First-principles data

Task: estimate the r2SCAN molecular dynamics result for the recoil ejection of F from the surface of initially bare MgO(100), then modified (O replaced by 2 F: 2.8 per nm²) (kick along the outward normal to the F atom, which has 4 F-Mg bonds to the surface and lies 2.01 Å below the highest atom, 1.41 nm² cell at 0 K, one trajectory after a recoil of 17.41 eV).
Answer: kinetic energy of the F along the normal (at 37.01 fs) 4.61 eV, kinetic energy of the F along the normal (at 44.47 fs) 3.94 eV, kinetic energy of the F along the normal (at 53.44 fs) 3.45 eV and kinetic energy of the F along the normal (at 61.58 fs) 3.20 eV

Task: estimate the r2SCAN molecular dynamics result for the recoil ejection of F from the surface of ZrO$_2$($\bar{1}$11) (monoclinic, fluorinated, 18.0 F/nm²) (single trajectory, F bonded to 2 Zr atoms of the slab and 0.86 Å lower than the highest atom, given 8.146 eV of kinetic energy along the outward normal, 1.33 nm² supercell, T = 0 K).
Answer: kinetic energy of the F along the normal (at 65.6 fs) 1.27 eV